Computed values

PbRhPuO6 in P-31c
functional: DFT-r2SCAN
me* (DOS): 12 m_e
conduction band effective density of states Nc at 300 K: 1.1e+21 cm^-3
energy separation to the next conduction band of the same spin: 0.03 eV
hole effective mass mp*: 5.5 m_e
hole density-of-states effective mass: 8.0 m_e
effective density of states in the valence band at 300 K: 5.7e+20 cm^-3

CsTbCdSe3 in Cmcm
functional: r²SCAN+rVV10
me* (DOS): 0.86 m_e
conduction band effective density of states Nc at 300 K: 2e+19 cm^-3
energy difference between the first and second conduction bands: 0.13 eV
hole effective mass mp*: 0.78 m_e
hole density-of-states effective mass: 1.2 m_e
effective density of states in the valence band at 300 K: 3.2e+19 cm^-3

Cs3CoO3 in Cmcm
functional: r²SCAN+U+rVV10
me* (DOS): 19 m_e
conduction band effective density of states Nc at 300 K: 2e+21 cm^-3
energy separation to the next conduction band of the same spin: 0.00 eV
hole effective mass mp*: 39 m_e
hole density-of-states effective mass: 15 m_e
effective density of states in the valence band at 300 K: 1.5e+21 cm^-3

CaMgSn in P21/m
functional: DFT-r2SCAN
me* (DOS): 0.42 m_e
conduction band effective density of states Nc at 300 K: 6.9e+18 cm^-3
energy difference between the first and second conduction bands: 0.31 eV
hole effective mass mp*: 0.37 m_e
hole density-of-states effective mass: 0.56 m_e
effective density of states in the valence band at 300 K: 1e+19 cm^-3

C17H12BrNO in P-1
functional: r²SCAN+rVV10
me* (DOS): 5.7 m_e
conduction band effective density of states Nc at 300 K: 3.5e+20 cm^-3
energy difference between the first and second conduction bands: 0.00 eV
hole effective mass mp*: 4.3 m_e
hole density-of-states effective mass: 3.6 m_e
effective density of states in the valence band at 300 K: 1.7e+20 cm^-3

Na2CdUSe4 in P2/m
functional: r²SCAN+rVV10
me* (DOS): 4.0 m_e
conduction band effective density of states Nc at 300 K: 2e+20 cm^-3
energy separation to the next conduction band of the same spin: 0.15 eV
exchange splitting between the conduction band minima of the two spin channels: 0.84 eV
hole effective mass mp*: 1.8 m_e
hole density-of-states effective mass: 3.7 m_e

Y2Cu(SO4)2(TeO3)2 in P-1
functional: DFT-r2SCAN
me* (DOS): 19 m_e
conduction band effective density of states Nc at 300 K: 2.1e+21 cm^-3
energy separation to the next conduction band of the same spin: 2.08 eV
hole density-of-states effective mass: 18 m_e
effective density of states in the valence band at 300 K: 1.9e+21 cm^-3
VB1–VB2 splitting in the spin channel of the VBM: 0.29 eV

C6H7NO6S2 in P-1
functional: r²SCAN+rVV10
me* (DOS): 4.9 m_e
conduction band effective density of states Nc at 300 K: 2.7e+20 cm^-3
energy difference between the first and second conduction bands: 0.11 eV
hole effective mass mp*: 16 m_e
hole density-of-states effective mass: 15 m_e
effective density of states in the valence band at 300 K: 1.5e+21 cm^-3

AlSbI6 in C2/m
functional: r²SCAN+rVV10
me* (DOS): 1.2 m_e
conduction band effective density of states Nc at 300 K: 3.1e+19 cm^-3
energy difference between the first and second conduction bands: 0.44 eV
hole effective mass mp*: 3.0 m_e
hole density-of-states effective mass: 6.2 m_e
effective density of states in the valence band at 300 K: 3.9e+20 cm^-3

CrVO4 in P21
functional: r²SCAN+U
me* (DOS): 2.9 m_e
conduction band effective density of states Nc at 300 K: 1.2e+20 cm^-3
energy separation to the next conduction band of the same spin: 0.09 eV
exchange splitting between the conduction band minima of the two spin channels: 0.19 eV
hole effective mass mp*: 3.2 m_e
hole density-of-states effective mass: 2.2 m_e

Tl2TcI4Br2 in C2/m
functional: r²SCAN+rVV10
me* (DOS): 1.3 m_e
conduction band effective density of states Nc at 300 K: 3.7e+19 cm^-3
energy separation to the next conduction band of the same spin: 0.22 eV
hole effective mass mp*: 0.94 m_e
hole density-of-states effective mass: 1.8 m_e
effective density of states in the valence band at 300 K: 6.2e+19 cm^-3

Sr3Sn2O7 in Cmcm
functional: DFT-r2SCAN
me* (DOS): 0.43 m_e
conduction band effective density of states Nc at 300 K: 7e+18 cm^-3
energy difference between the first and second conduction bands: 1.74 eV
hole effective mass mp*: 5.8 m_e
hole density-of-states effective mass: 11 m_e
effective density of states in the valence band at 300 K: 8.7e+20 cm^-3

CaFe3Si2O8(OH) in P21/c
functional: r²SCAN+U
me* (DOS): 11 m_e
conduction band effective density of states Nc at 300 K: 9.8e+20 cm^-3
energy separation to the next conduction band of the same spin: 0.00 eV
hole effective mass mp*: 6.9 m_e
hole density-of-states effective mass: 12 m_e
effective density of states in the valence band at 300 K: 1.1e+21 cm^-3

GdOCl in P4/nmm
functional: DFT-r2SCAN
me* (DOS): 2.8 m_e
conduction band effective density of states Nc at 300 K: 1.2e+20 cm^-3
energy separation to the next conduction band of the same spin: 0.11 eV
hole effective mass mp*: 2.2 m_e
hole density-of-states effective mass: 6.9 m_e
effective density of states in the valence band at 300 K: 4.5e+20 cm^-3

ordered Mg0.8Cd0.2S in P3m1
functional: DFT-r2SCAN
me* (DOS): 0.43 m_e
conduction band effective density of states Nc at 300 K: 7.1e+18 cm^-3
energy difference between the first and second conduction bands: 0.57 eV
hole effective mass mp*: 1.2 m_e
hole density-of-states effective mass: 1.6 m_e
effective density of states in the valence band at 300 K: 5.3e+19 cm^-3

copper(II) hexafluorozirconate in C2/m
functional: DFT-r2SCAN
me* (DOS): 22 m_e
conduction band effective density of states Nc at 300 K: 2.6e+21 cm^-3
energy separation to the next conduction band of the same spin: 3.44 eV
hole effective mass mp*: 29 m_e
hole density-of-states effective mass: 14 m_e
effective density of states in the valence band at 300 K: 1.3e+21 cm^-3